DFT results

At the HSE06 level, Al6AsN2P3 (P3m1) (on the lattice of Ga6N2P3As) shows a calculated minimum vertical band gap of 0.326 eV.
According to r²SCAN0, RbSrSbCl6 (P312) has a calculated minimum vertical band gap of 5.371 eV.
According to HSE06, AgCu2SbSe4 (I-42m) (remark: doubtful) has a calculated minimum vertical band gap of 0.267 eV.
According to r²SCAN0, Mg4OSe3 (P-43m) (on the lattice of Mg4Te3O) has a calculated minimum vertical band gap of 2.774 eV.
According to HSE06, CsNaS (R-3m) has a calculated minimum vertical band gap of 2.933 eV.
At the r2SCAN level, LiSn2I5 (C2) shows a calculated minimum vertical band gap of 1.617 eV.
According to LDA, GaInSSe (P63mc) has a calculated minimum vertical band gap of 0.542 eV.
At the DD-r²SCANH level, GePb4Se3Te2 (R3m) (remark: doubtful: the cells may differ in a second way, such as a distortion that only some of them made, so their differences needn't come from the stated change) shows a calculated minimum vertical band gap of 0.596 eV.
According to HSE06, AlCuSe2 (P42/m) (+2.25% biaxial strain in the (001) plane, other dimensions held) has a calculated minimum vertical band gap of 4.064 eV, an E_strained − E_unstrained of 1.027 meV atom⁻¹ and a mean biaxial stress (tension positive) of 0.236 GPa. Measurements on unstrained AlCuSe2 (chalcopyrite, I-42d) find a band gap of 2.7 eV (298 K).
At the PBEsol level, Cd2Hg2Mg2S5Te (C2) (+3% uniaxial strain along [010], other dimensions held) shows a calculated minimum vertical band gap of 0.609 eV.
At the HSE06 level, Au2Cs2KP2Rb (Pm) shows a calculated minimum vertical band gap of 1.451 eV.
At the r2SCAN level, NaRbBi2S4 (C2) shows a calculated minimum vertical band gap of 1.883 eV.